Computed values

Within HSE, platinum(II) sulfate in C2/c is found to have a calculated min. direct gap of 3.66 eV.
CdBeSe$_2$ in Pna2$_1$ was studied in Boltzmann equation in r2SCAN+rVV10, where its fraction of the phonon thermal conductivity carried by interband tunneling at 300 K (r2SCAN BTE) equals 1.79 %, its κ$_L$ anisotropy (max/min) at 300 K from the r²SCAN phonon BTE equals 1.19, its smallest principal value of the lattice thermal conductivity tensor at 300 K from the Boltzmann transport equation with r²SCAN equals 5.97 W/mK, its mean relative phonon linewidth at 300 K (BTE, r2SCAN) equals 0.90 % and its directionally averaged lattice thermal conductivity κ$_L$ at 300 K from the r2SCAN phonon BTE equals 6.55 W/mK.
Within r²SCAN, a (3 0 1)-oriented surface of FeAu$_4$ in I4/m is found to have a surface energy of 1.13 J m-2.
Within r²SCAN, LaAg$_2$Al$_3$ in P6/mmm is found to have a mean atomic volume of 19.9 A^3/atom.
Within r²SCAN, the (10-11) surface of PdSnF6 in R-3 is found to have a surface energy of 0.65 J m-2.
Nd2MgSnO6 in P21/c was studied in HSE (remark: 4f levels left out), where its calculated min. direct gap equals 6.00 eV and its calculated fundamental gap including spin–orbit effects equals 5.90 eV.
ZnAlON in Pmc21 was studied in PBEsol, with HSE06's band energies, where its percentage of n-type resistivity due to acoustic-phonon scattering, rounded to the nearest 5% equals 15 %, its τ$_m$ (electrons) equals 43 fs, its electron mobility μ$_e$ along the most favorable axis, from full electron–phonon matrix elements equals 300 cm²/Vs, its n-type Seebeck coefficient magnitude predicted by that model for 10¹⁸ carriers/cm³ equals 290 μV K⁻¹, its n-type density-of-states effective mass from HSE06 bands equals 0.29 m_e and its weighted electron mobility μ(m*$_{DOS}$/m$_e$)^(3/2) equals 40 cm²/Vs.
BaSrY4O8 in Pmc21 was studied in r²SCAN, where its ΔE$_f$ equals -3.60 eV per atom.
Within r2SCAN+rVV10, Sm$_6$BiO$_{12}$ in R$\bar{3}$ is found to have an intermediate-to-maximum principal plasma frequency ratio of 1, a planar-surface α$_s$ of 87 %, a visible light transmission (VLT) at 10 nm film thickness of 93 %, a Q$_{LSP}$ (−ε′/ε″) at 1064 nm of 0.00, a power reflection coefficient at 1064 nm of 9 % and a reflectivity difference ΔR between polarisations at λ = 1064 nm of 0 points.
Sb$_8$S$_3$ in R$\bar{3}$m was studied in r2SCAN+rVV10, where its B$_0$ equals 38 GPa.
magnesium cyanamide in R$\bar{3}$m was studied in derived from AMSET without the carriers' screening of phonons (r2SCAN's bands fitted to HSE06's, with spin-orbit coupling), and from the phonons' Boltzmann equation (r2SCAN), where its dimensionless figure of merit at 600 K, optimized over hole concentration, with the phonon thermal conductivity scaled from 300 K equals 0.026.
Within r2SCAN+U, alpha-MnB$_2$O$_4$ is found to have a calculated energy band gap of 4.91 eV.